Simulation summary

Within HSE06, an O atom (bonded to 2 Si at 1.60 to 1.64 Å with an angle of 149°; 3.0 Å from the defect's centre; 4.2 Å into the amorphous SiO2 from the interface) at interstitial H (charge -1; 4.5 Å into the amorphous SiO2 from the interface) in a stack of SiO2 on Si(001) (model 3) (remark: one small model of the interface) is found to have a ground-state IAO charge of O of -0.93 e.